Relaxed structures from a DFT study of N on Se's site beside N on Se's site across the layer in free-standing monolayer 2H-MoSe2

They can include metastable forms and reference structures, such as a clean host or a free molecule. Learned potentials proposed many of the starting structures, and made any amorphous part.

A slab (Mo36N2Se70, charge -2), relaxed in HSE06:
108
Lattice="19.6876 0 0 -9.8438 17.05 0 0 0 19" pbc="T T F"
Se 4.902 4.724 7.849
Se 14.786 4.724 7.849
Se 9.844 13.285 7.849
Se -4.944 16.115 7.85
Se 4.944 16.115 7.85
Se 3.189 1.9 7.855
Se 6.529 1.896 7.856
Se 9.844 1.894 7.856
Se 13.158 1.896 7.856
Se 16.5 1.9 7.855
Se -1.6 4.652 7.855
Se 1.6 4.653 7.855
Se 8.196 4.731 7.855
Se 11.492 4.731 7.855
Se -3.266 7.548 7.856
Se 3.266 7.548 7.856
Se 0 7.552 7.85
Se 6.554 7.574 7.855
Se 9.844 7.578 7.855
Se 13.133 7.574 7.855
Se -4.922 10.419 7.856
Se -1.64 10.411 7.855
Se 1.64 10.411 7.855
Se 4.922 10.419 7.856
Se 8.202 10.428 7.855
Se 11.485 10.428 7.855
Se -6.581 13.289 7.856
Se -3.288 13.265 7.855
Se 0 13.261 7.854
Se 3.288 13.265 7.855
Se 6.581 13.289 7.856
Se -1.648 16.106 7.855
Se 1.648 16.106 7.855
Se -8.256 16.18 7.855
Se 8.256 16.18 7.855
N 0 1.894 8.304
Mo 3.261 0.012 9.499
Mo 6.547 -0.001 9.5
Mo 9.844 -0.001 9.501
Mo 13.141 -0.001 9.5
Mo 16.427 0.011 9.499
Mo 0 0.271 9.499
Mo -1.406 2.706 9.499
Mo 1.406 2.706 9.497
Mo 4.882 2.848 9.5
Mo 8.191 2.836 9.501
Mo 11.497 2.836 9.501
Mo 14.806 2.848 9.5
Mo 3.267 5.645 9.5
Mo 16.421 5.645 9.5
Mo 0 5.66 9.499
Mo 6.55 5.676 9.501
Mo 9.844 5.679 9.501
Mo 13.137 5.676 9.5
Mo -4.911 8.517 9.501
Mo -1.632 8.511 9.5
Mo 1.632 8.511 9.501
Mo 4.911 8.517 9.501
Mo 8.2 8.527 9.501
Mo 11.488 8.527 9.501
Mo -6.564 11.38 9.501
Mo -3.281 11.367 9.501
Mo 0 11.364 9.501
Mo 3.281 11.367 9.501
Mo 6.564 11.38 9.501
Mo 9.844 11.38 9.5
Mo -4.929 14.222 9.5
Mo -1.642 14.209 9.501
Mo 1.642 14.209 9.501
Mo 4.93 14.222 9.5
Mo 8.229 14.239 9.5
Mo 11.459 14.239 9.5
N 0 1.894 10.693
Se 3.187 1.901 11.143
Se 6.529 1.896 11.145
Se 9.844 1.894 11.146
Se 13.159 1.896 11.145
Se 16.5 1.901 11.143
Se -1.599 4.652 11.143
Se 1.599 4.651 11.143
Se 8.196 4.731 11.147
Se 11.492 4.731 11.147
Se -3.266 7.547 11.145
Se 3.266 7.547 11.145
Se 6.554 7.574 11.147
Se 9.844 7.578 11.147
Se 13.134 7.574 11.147
Se -4.922 10.419 11.146
Se -1.64 10.411 11.147
Se 1.64 10.411 11.147
Se 4.922 10.419 11.146
Se 8.203 10.429 11.147
Se 11.485 10.429 11.147
Se -6.581 13.289 11.145
Se -3.288 13.266 11.147
Se 0 13.261 11.148
Se 3.288 13.266 11.147
Se 6.581 13.289 11.145
Se -4.945 16.116 11.15
Se -1.648 16.106 11.147
Se 1.648 16.106 11.147
Se 4.945 16.116 11.15
Se -8.255 16.18 11.143
Se 8.256 16.18 11.143
Se 4.901 4.724 11.151
Se 14.787 4.724 11.151
Se 0 7.551 11.15
Se 9.844 13.285 11.151

A slab (Mo36N2Se70), relaxed in rev-vdW-DF2:
108
Lattice="19.8217 0 0 -9.9108 17.1661 0 0 0 19" pbc="T T F"
Se 3.267 1.922 7.806
Se 6.597 1.91 7.822
Se 9.912 1.908 7.83
Se 13.226 1.91 7.826
Se 16.554 1.922 7.81
Se -1.648 4.728 7.808
Se 1.646 4.729 7.806
Se 4.951 4.766 7.832
Se 8.258 4.767 7.824
Se 11.565 4.767 7.826
Se 14.87 4.765 7.836
Se -3.301 7.618 7.824
Se 0 7.599 7.835
Se 3.301 7.619 7.822
Se 6.606 7.63 7.824
Se 9.911 7.63 7.829
Se 13.216 7.629 7.826
Se -4.957 10.49 7.83
Se -1.652 10.482 7.828
Se 1.652 10.483 7.828
Se 4.957 10.491 7.83
Se 8.259 10.493 7.826
Se 11.563 10.492 7.826
Se -6.616 13.36 7.824
Se -3.311 13.355 7.828
Se 0.001 13.352 7.83
Se 3.311 13.356 7.83
Se 6.616 13.36 7.826
Se 9.91 13.357 7.836
Se -8.292 16.237 7.808
Se -4.981 16.227 7.835
Se -1.658 16.216 7.828
Se 1.66 16.217 7.829
Se 4.982 16.228 7.839
Se 8.29 16.237 7.811
N 0 1.907 8.744
Mo 0 0.002 9.502
Mo 3.259 0.026 9.498
Mo 6.597 0.01 9.498
Mo 9.911 0 9.499
Mo 13.225 0.01 9.502
Mo 16.563 0.026 9.503
Mo -1.65 2.86 9.502
Mo 1.651 2.86 9.498
Mo 4.94 2.851 9.497
Mo 8.251 2.861 9.498
Mo 11.571 2.861 9.5
Mo 14.882 2.851 9.502
Mo -3.288 5.714 9.5
Mo 0 5.67 9.499
Mo 3.287 5.714 9.497
Mo 6.609 5.723 9.497
Mo 9.911 5.719 9.499
Mo 13.213 5.723 9.5
Mo -4.952 8.576 9.499
Mo -1.655 8.569 9.498
Mo 1.655 8.569 9.498
Mo 4.952 8.576 9.498
Mo 8.256 8.585 9.499
Mo 11.565 8.585 9.499
Mo -3.304 11.444 9.498
Mo 0 11.438 9.498
Mo 3.304 11.444 9.499
Mo 9.911 11.443 9.5
Mo -6.611 11.451 9.499
Mo 6.611 11.451 9.5
Mo -8.258 14.324 9.5
Mo -4.969 14.309 9.498
Mo -1.657 14.308 9.498
Mo 1.657 14.308 9.5
Mo 4.969 14.309 9.502
Mo 8.258 14.323 9.502
N 0.001 1.908 10.257
Se 3.268 1.923 11.19
Se 6.596 1.91 11.173
Se 9.91 1.908 11.168
Se 13.225 1.911 11.177
Se 16.555 1.923 11.194
Se -1.646 4.73 11.192
Se 1.648 4.73 11.19
Se 4.952 4.766 11.161
Se 8.257 4.767 11.171
Se 11.563 4.768 11.173
Se 14.87 4.767 11.166
Se -3.301 7.619 11.175
Se 0.001 7.6 11.161
Se 3.301 7.618 11.173
Se 6.605 7.628 11.171
Se 9.911 7.629 11.169
Se 13.216 7.629 11.173
Se -4.956 10.49 11.168
Se -1.652 10.482 11.169
Se 1.651 10.482 11.169
Se 4.956 10.489 11.168
Se 8.259 10.492 11.173
Se 11.563 10.492 11.173
Se -6.615 13.36 11.175
Se -3.31 13.355 11.169
Se -0.001 13.351 11.167
Se 3.31 13.355 11.171
Se 6.615 13.359 11.177
Se 9.911 13.356 11.166
Se -8.289 16.237 11.192
Se -4.981 16.227 11.161
Se -1.659 16.216 11.169
Se 1.658 16.216 11.171
Se 4.981 16.227 11.165
Se 8.291 16.236 11.194

A slab (Mo36N2Se70, charge -1, net moment 1 μB), relaxed in rev-vdW-DF2:
108
Lattice="19.8217 0 0 -9.9108 17.1661 0 0 0 19" pbc="T T F"
Se 3.226 1.917 7.827
Se 6.58 1.909 7.83
Se 9.911 1.908 7.832
Se 13.242 1.909 7.831
Se 16.595 1.917 7.829
Se -1.622 4.696 7.828
Se 1.621 4.697 7.827
Se 4.939 4.759 7.828
Se 8.253 4.764 7.829
Se 11.569 4.764 7.83
Se 14.882 4.758 7.829
Se -3.292 7.604 7.83
Se 0 7.602 7.827
Se 3.291 7.604 7.83
Se 6.601 7.626 7.829
Se 9.911 7.629 7.831
Se 13.221 7.626 7.83
Se -4.956 10.49 7.832
Se -1.652 10.482 7.831
Se 1.652 10.481 7.831
Se 4.956 10.49 7.832
Se 8.258 10.498 7.83
Se 11.563 10.497 7.83
Se -6.623 13.374 7.831
Se -3.311 13.356 7.831
Se 0 13.351 7.83
Se 3.311 13.356 7.831
Se 6.623 13.375 7.831
Se 9.911 13.37 7.829
Se -4.979 16.225 7.827
Se -1.659 16.216 7.831
Se 1.66 16.216 7.831
Se 4.979 16.226 7.828
Se -8.307 16.274 7.828
Se 8.306 16.275 7.829
N -0.001 1.907 8.4
Mo 3.278 0.015 9.499
Mo 6.591 0.002 9.499
Mo 9.911 0 9.5
Mo 13.23 0.002 9.5
Mo 16.543 0.015 9.501
Mo 0 0.183 9.501
Mo -1.494 2.77 9.5
Mo 1.493 2.77 9.499
Mo 4.92 2.86 9.499
Mo 8.247 2.857 9.5
Mo 11.575 2.857 9.5
Mo 14.902 2.86 9.5
Mo -3.285 5.691 9.5
Mo -0.001 5.692 9.5
Mo 3.285 5.691 9.499
Mo 6.598 5.716 9.499
Mo 9.911 5.718 9.5
Mo 13.224 5.716 9.5
Mo -4.946 8.574 9.5
Mo -1.646 8.568 9.5
Mo 1.646 8.567 9.5
Mo 4.946 8.574 9.5
Mo 8.256 8.585 9.5
Mo 11.566 8.585 9.5
Mo -3.304 11.444 9.5
Mo 0 11.44 9.5
Mo 3.304 11.444 9.5
Mo -6.61 11.457 9.5
Mo 6.61 11.457 9.5
Mo 9.911 11.455 9.5
Mo -8.277 14.336 9.5
Mo -4.966 14.317 9.5
Mo -1.655 14.306 9.5
Mo 1.655 14.307 9.5
Mo 4.966 14.317 9.5
Mo 8.277 14.336 9.5
N 0 1.908 10.599
Se 3.226 1.917 11.171
Se 6.579 1.909 11.169
Se 9.911 1.908 11.168
Se 13.242 1.909 11.17
Se 16.595 1.917 11.173
Se -1.622 4.697 11.172
Se 1.622 4.696 11.171
Se 4.939 4.758 11.17
Se 8.253 4.764 11.17
Se 11.568 4.764 11.17
Se 14.883 4.759 11.172
Se -3.291 7.604 11.17
Se 0 7.602 11.172
Se 3.291 7.604 11.169
Se 6.601 7.626 11.17
Se 9.911 7.629 11.169
Se 13.221 7.626 11.17
Se -4.956 10.49 11.168
Se -1.652 10.482 11.169
Se 1.651 10.481 11.169
Se 4.956 10.489 11.168
Se 8.258 10.497 11.17
Se 11.563 10.497 11.17
Se -6.623 13.374 11.17
Se -3.311 13.356 11.169
Se 0 13.351 11.169
Se 3.311 13.355 11.169
Se 6.623 13.374 11.17
Se 9.911 13.37 11.172
Se -4.979 16.226 11.172
Se -1.66 16.216 11.169
Se 1.659 16.216 11.169
Se 4.978 16.225 11.173
Se -8.306 16.274 11.172
Se 8.306 16.274 11.173

A slab (Mo36N2Se70, charge -2), relaxed in rev-vdW-DF2:
108
Lattice="19.8217 0 0 -9.9108 17.1661 0 0 0 19" pbc="T T F"
Se 3.211 1.914 7.832
Se 6.576 1.907 7.831
Se 9.912 1.906 7.833
Se 13.248 1.907 7.835
Se 16.611 1.914 7.836
Se -1.612 4.683 7.834
Se 1.611 4.684 7.832
Se 4.933 4.755 7.825
Se 8.252 4.762 7.831
Se 11.572 4.762 7.833
Se 14.889 4.754 7.83
Se -3.287 7.6 7.833
Se 0 7.602 7.827
Se 3.288 7.601 7.831
Se 6.599 7.625 7.831
Se 9.912 7.629 7.833
Se 13.224 7.624 7.833
Se -4.955 10.49 7.833
Se -1.651 10.482 7.831
Se 1.651 10.483 7.831
Se 4.955 10.491 7.832
Se 8.258 10.5 7.833
Se 11.564 10.5 7.833
Se -6.624 13.379 7.833
Se -3.309 13.356 7.831
Se 0.001 13.351 7.83
Se 3.311 13.356 7.832
Se 6.624 13.38 7.834
Se 9.911 13.377 7.828
Se -4.979 16.225 7.827
Se -1.658 16.215 7.831
Se 1.66 16.215 7.832
Se 4.979 16.226 7.83
Se -8.314 16.289 7.835
Se 8.313 16.29 7.836
N -0.003 1.908 8.29
Mo 3.281 0.012 9.499
Mo 16.54 0.012 9.503
Mo 0 0.269 9.502
Mo -1.422 2.729 9.502
Mo 1.419 2.727 9.498
Mo 4.916 2.862 9.498
Mo 8.246 2.853 9.5
Mo 11.576 2.853 9.502
Mo 14.907 2.862 9.502
Mo -3.284 5.686 9.501
Mo 0 5.696 9.499
Mo 3.285 5.686 9.498
Mo 6.594 5.714 9.499
Mo 9.911 5.717 9.501
Mo 13.229 5.714 9.502
Mo -4.942 8.574 9.501
Mo -1.643 8.571 9.5
Mo 1.644 8.57 9.499
Mo 4.943 8.575 9.499
Mo 8.255 8.585 9.5
Mo 11.567 8.585 9.501
Mo -3.302 11.444 9.5
Mo 0 11.442 9.5
Mo 3.302 11.444 9.5
Mo -6.607 11.458 9.501
Mo 6.607 11.459 9.501
Mo 9.911 11.459 9.501
Mo -4.962 14.318 9.5
Mo -1.653 14.305 9.5
Mo 1.654 14.305 9.501
Mo 4.963 14.319 9.502
Mo 8.281 14.338 9.502
Mo 11.541 14.338 9.501
Mo -3.318 17.164 9.499
Mo 0 17.164 9.501
Mo 3.319 17.164 9.502
N 0 1.91 10.71
Se 3.21 1.915 11.164
Se 6.574 1.907 11.166
Se 9.91 1.906 11.168
Se 13.247 1.907 11.17
Se 16.611 1.914 11.169
Se -1.61 4.685 11.168
Se 1.612 4.683 11.164
Se 4.932 4.754 11.171
Se 8.25 4.762 11.168
Se 11.571 4.762 11.17
Se 14.89 4.755 11.175
Se -3.287 7.601 11.168
Se 0.001 7.602 11.171
Se 3.288 7.6 11.166
Se 6.598 7.624 11.167
Se 9.911 7.629 11.169
Se 13.224 7.625 11.17
Se -4.954 10.491 11.168
Se -1.65 10.482 11.169
Se 1.651 10.482 11.168
Se 4.954 10.49 11.168
Se 8.258 10.5 11.169
Se 11.564 10.5 11.169
Se -6.623 13.38 11.168
Se -3.31 13.356 11.169
Se 0 13.351 11.17
Se 3.31 13.355 11.17
Se 6.624 13.379 11.169
Se 9.912 13.377 11.174
Se -4.979 16.226 11.171
Se -1.66 16.215 11.169
Se 1.659 16.214 11.17
Se 4.979 16.225 11.175
Se -8.311 16.289 11.166
Se 8.313 16.288 11.168
